Computed values

Ga5BN6 (P3m1) | RPA@r2SCAN | heat of formation -0.54 eV per atom
Nb8Pd (I4/mmm, tetragonal) | SG4 | heat of formation -0.09 eV per atom
ZnHfN2 (I-42d, tetragonal) | r2SCAN+D3(BJ) | heat of formation -1.11 eV per atom
LaAuCuGa (R3m, rhombohedral) | r2SCAN | heat of formation -0.53 eV per atom
Be2Si2PBi3 (C2, monoclinic) | r2SCAN-L | heat of formation 0.16 eV per atom
CsMg2Cd2As3 (P4mm, tetragonal) | PET-OMat-S (machine-learned potential) | heat of formation -0.46 eV per atom
Rh2ZnGe (P4/mmm, tetragonal) | MS-PBEl | heat of formation -0.52 eV per atom
PbGe (Imm2, orthorhombic) | HSE06 (remark: doubtful: it includes the strain energy of another functional's geometry) | heat of formation 0.23 eV per atom
CsKNa2Se2 (P4mm, tetragonal) | PBEsol | heat of formation -1.08 eV per atom
MoZrSnSe6 (R3, rhombohedral) | PET-MAD-S 1.6 (machine-learned potential) (remark: doubtful: it includes the strain energy of another functional's geometry) | heat of formation -0.73 eV per atom
Ba4SrAu2S2O6 (C2/m) | MACE-MPA-0 (machine-learned potential) | heat of formation -1.82 eV per atom
Pt3ZrS5Te3 (P3m1, trigonal) | r2SCAN (remark: doubtful: it includes the strain energy of another functional's geometry) | heat of formation -0.63 eV per atom
TiMoSi2C4 (P3m1, trigonal) | r2SCAN | heat of formation 0.01 eV per atom
Ta4CN3 (P2/m) | LDA (remark: doubtful: it includes the strain energy of another functional's geometry) | heat of formation -1.28 eV per atom
KNaCu2Se2 (P-3m1, trigonal) | PBEsol | heat of formation -0.63 eV per atom
ScZr4Tl (Cmmm, orthorhombic) | HSE06 | heat of formation -0.14 eV per atom
Ca2CuNi2 (Immm, orthorhombic) | TM (remark: doubtful: it includes the strain energy of another functional's geometry) | heat of formation -0.02 eV per atom
Ag2MnPbTe4 (I-42m, tetragonal) | HSE06 | heat of formation -0.29 eV per atom
CaO3 (Aea2, orthorhombic) | HSE06 | heat of formation -1.45 eV per atom
MgZnSn2P3Sb (P1, triclinic) | LDA | heat of formation -0.16 eV per atom
Hf3Te2 (I4/mmm, tetragonal) | HSE06+D3(BJ) | heat of formation -0.78 eV per atom
HgZnSn2Bi4 (I-4, tetragonal) | r2SCAN | heat of formation 0.09 eV per atom
ZnAlAsO (Pca21, orthorhombic) | r2SCAN | heat of formation -1.14 eV per atom
Ca3ZnV2O8 (R-3m) | SOGGA | heat of formation -2.43 eV per atom